Computed values

Crystal, System, Functional, Remark, Result
α-cristobalite SiO2(101) with 4.9 single silanols per nm², "band of the O-H stretch of hydrogen-bonded OH bonded to Si (the lower in wavenumber of 2 such; one mode per cell) at the reacting site after the step O-H* + Hf(OMe)4 → O-Hf(OMe)3* + MeOH, 1.6 nm² cell", r2SCAN+rVV10, such values missed their lab check in r2SCAN+rVV10; the product may have lower forms; rough for a hydrogen-bonded group, fundamental frequency in the Morse oscillator model 3018 cm^-1
amorphous InGaZnO4, "Zn atom (bonded to 5 O; 3.82 Å from the defect) at an O vacancy holding one H (charge +1; as H on metal; the missing O was bonded to 2 In, 1 Ga and 1 Zn; nearest metals Ga at 1.7 Å, In at 2.4 Å, Zn at 2.6 Å, In at 2.8 Å and Zn at 3.2 Å)", LAK on r2SCAN geometries, such values missed their lab check; a learned potential made the glass, C_Q (e²qQ/h) of ⁶⁷Zn 42.0 MHz